Calculated properties

When O/Pt(111) after exposure to 100 L of O₂ at 300 K is calculated with kinetic Monte Carlo on the mean of r2SCAN and BEEF-vdW (remark: a saddle wasn't confirmed), the oxygen coverage is 0.02 ML.
We ran r2SCAN (our DFT code, free layers: 2, layers: 4) on O2 on a monolayer of Rh on Ru(0001), with oxygen at 1/4 ML and found that its O2 dissociation barrier is 0.00 eV, its O2 dissociative adsorption energy is -2.45 eV and its work function before O2 arrives is 5.57 eV.
We ran r²SCAN on the Ru (11-23) grain boundary with O at interstitial site 1 and found that its excess volume is 0.446 Å and its specific resistance is 0.663 fΩ m².
When substitutional In on Si site 3 of plane 5, with 4 Si nearest neighbors, in sample 8 of an amorphous Ti₀.₅₀Si₀.₅₀ contact to Si is calculated with r2SCAN (VASP, relaxed, k points: 4, spin orbit: False), the segregation energy from the bulk is -0.25 eV, the shift of the electron barrier is 0.461 eV and the volume added by the dopant is 8.11 Å³.
We ran the mean of r2SCAN and BEEF-vdW on oxygen on Cu(111) at +7.5% strain and found that its O adsorption energy at 1/4 ML is -1.93 eV, its O adsorption energy from 1/4 to 1/2 ML is -0.86 eV, its O adsorption energy from 1/2 to 1 ML is 0.55 eV, its change in work function at 1/4 ML is 0.94 eV and its energy of swapping the top two layers under oxygen is 0.00 eV/atom.
When oxygen on a monolayer of Mo on W(110), after 1000 L of O2 at 250 K is calculated with the mean of r2SCAN and BEEF-vdW, the adsorption energy of the last O atoms is -3.26 eV and the mean O adsorption energy is -3.82 eV.
When substitutional As on Si site 4 of plane 2, with 4 Si nearest neighbors, in sample 2 of an amorphous Pt₀.₅₀Si₀.₅₀ contact to Si is calculated with r2SCAN (our DFT code, on VASP's structure, spin orbit: False), the segregation energy from the bulk is -0.97 eV and the shift of the electron barrier is -0.389 eV.
We ran r2SCAN (CP2K, on a learned potential's structure, mesh ang: 28, transmission mesh ang: 130) on a Σ19(331) grain boundary in Cu with O for its roomy atom and its tight atom taken out, in a 2-fold cell and found that its specific resistance is 0.776 fΩ m².
We ran r²SCAN on a (11-24) grain boundary in Ru with its tight atom taken out and found that its segregation energy per defect is -2.14 eV, its boundary energy is 2.27 J/m², its excess volume is 0.347 Å and its specific resistance is 0.75 fΩ m².
We ran r2SCAN (our DFT code, on a learned potential's structure, mesh ang: 28, transmission mesh ang: 130) on a Σ5(310) grain boundary in Mo with O at interstitial site 3, substitutional C at the loose site and substitutional O at the tight site and found that its specific resistance is 2.467 fΩ m².
When substitutional B on Si site 1 of plane 4, with 4 Si nearest neighbors, in sample 1 of an amorphous Ti₀.₅₀Si₀.₅₀ contact to Si is calculated with r2SCAN (our DFT code, unrelaxed), the segregation energy from the bulk is -0.7 eV and the shift of the electron barrier is 0.640 eV.
We ran HSE06 with spin–orbit coupling on substitutional Ga on Si site 4 of plane 3, with 4 Si nearest neighbors, in sample 2 of an amorphous Ti₀.₃₃Si₀.₆₇ contact to Si and found that its segregation energy from the bulk is -0.86 eV and its shift of the electron barrier is 0.530 eV.
We ran the mean of r2SCAN and BEEF-vdW on oxygen adsorbed on +2.7%-strained Cu(111) with a subsurface Pd layer (remark: a layer is far from its own lattice) and found that its O adsorption energy at 1/4 ML is -1.88 eV, its O adsorption energy from 1/4 to 1/2 ML is -0.57 eV and its energy of swapping the top two layers under oxygen is 0.46 eV/atom.
We ran r2SCAN (VASP, on a learned potential's structure, cutoff ev: 450, mesh ang: 32, semicore: True) on a Σ3(111) grain boundary in W with P for its tight atom, in a 2-fold cell and found that its segregation energy per defect is -2.21 eV.
When a Σ9(114) grain boundary in Cu with C in hole 1 and O in hole 2 and O in hole 3 and C for its roomy atom is calculated with r2SCAN (CP2K, on a learned potential's structure), the specific resistance is 2.145 fΩ m².
We ran r2SCAN (our DFT code, on a learned potential's structure, coarse mesh) on a Σ9(221) Mo grain boundary with the atom at the expanded site removed and found that its segregation energy per defect is -0.486 eV and its boundary energy is 3.77 J/m².
When the Σ3(111) grain boundary of molybdenum with solute C in interstice 1 is calculated with LDA (VASP, on a learned potential's structure, mesh ang: 32), the segregation energy per defect is -2.21 eV.
We ran r2SCAN (VASP, unrelaxed) on Se for Si in plane 2 (site 2, with 4 Si as neighbours) at a contact of amorphous Ni0.50Si0.50 on Si, sample 4 and found that its segregation energy from the bulk is -1.31 eV and its shift of the electron barrier is -0.846 eV.
When a Σ19(116) grain boundary in Mo, second form, with S in hole 3 is calculated with r2SCAN (CP2K, on a learned potential's structure, mesh ang: 28, transmission mesh ang: 130), the specific resistance is 1.130 fΩ m².
We ran RPA (GPAW, free layers: 2, layers: 4) on O on V(110) under +2% strain and found that its O adsorption energy from 1/2 to 1 ML is -3.69 eV.
We ran LDA (CP2K, on a learned potential's structure) on a Σ5(210) grain boundary in Rh with B at interstitial site 1 and substitutional Si at the tight site and found that its specific resistance is 1.003 fΩ m².
When diffusion of sulfur via Si⁰–Si²⁺–O in Si(001)/SiO₂ interface model B (entry 45, d(Si–Si) = 2.33 Å, ∠Si–O–Si = 149°) is calculated with HSE06 (VASP, on relaxed structures, arrangements: 3, test path: True), the migration barrier is 2.70 eV.
When B substituting for Si in atomic plane 2 of the interface between amorphous Ti₀.₅₀(Si,Ge)0.50 and Si₀.₅Ge₀.₅ (site 1, coordinated by 1 Ge and 3 Si, sample 13) is calculated with HSE06 with spin–orbit coupling, the segregation energy from the bulk is -0.43 eV and the shift of the electron barrier is 0.160 eV.
We ran r²SCAN on the Sn dopant occupying void site 1, surrounded by 1 Ti and 8 Si atoms, in the film of amorphous-Ti₀.₅₀Si₀.₅₀-on-Si contact sample 1 and found that its volume added by the dopant is 16.7 Å³, its energy left once the dopant is taken out is 0.00057 eV and its volume change left once the dopant is taken out, in size is 0.11 Å³.